Simulation summary

Compound	Symmetry	Theory	Remark	Result	lab value
Li9Cu2O2F7	I4/mmm	r²SCAN+rVV10	-	cell volume per atom 8.7 Å³/atom	-
MnCu	P4/mmm	r²SCAN	-	maximum local magnetic moment 3.92 Bohr magnetons; volume magnetization μ0M 0.00 T; absolute value of the spin polarization at EF 0.0 %; energy change from FM to the most stable non-FM ordering -20 meV per magnetic atom	-
Ba2RhTaSe6	P-3m1	HSE	-	calculated direct band gap 0.97 eV	-
Cd2As3I	C2/c	r²SCAN+rVV10	-	density ρ 5.99 g cm⁻³; energy relative to the most stable decomposition products -17 meV atom⁻¹; cohesive energy of the solid 2.51 eV per atom	-
Cs2Cd3Te4	Ibam	r²SCAN+rVV10	-	enthalpy of formation -0.87 eV per atom	-
Co2NiGe2	P-6m2	r²SCAN	-	cell volume per atom 12.9 Å³/atom	-
Ti4Nb2C3Cl6	C2/m	r²SCAN+D4	-	density ρ 4.32 g cm⁻³; energy relative to the most stable decomposition products -6 meV atom⁻¹; density of states at the Fermi level 0.31 per eV per atom	-
PbGeTeO6	P312	r²SCANh	-	cell volume per atom 13.6 Å³/atom	-
Eu2SiO4	P21/m	GGA-PBE	-	enthalpy of formation -2.90 eV per atom	-
RbTlS	Pnma	HSE	-	calculated band gap 2.34 eV	-
lithium orthogermanate	P-421c	r²SCAN	-	net magnetization 0.00 μ_B/atom	-
K2Mn2V9O17	P1	r²SCAN+U	the magnetic order is undecided	maximum local magnetic moment 4.01 Bohr magnetons; volume magnetization μ0M 0.22 T; energy change from FM to the most stable non-FM ordering -14 meV per magnetic atom	-
Li4La3Sn4	Immm	r²SCAN	-	enthalpy of formation -0.77 eV per atom	-
LaCo4Zn	P-6m2	r²SCAN	-	cell volume per atom 14.9 Å³/atom	-
Ba3Au2O6	C2/m	r²SCAN+rVV10	-	calculated direct band gap 1.87 eV	-
CsFeF3	P-1	r²SCAN+U	-	net magnetization 0.40 μ_B/atom	CsFeF3 (6H, P63/mmc): saturation moment per atom 0.28 μB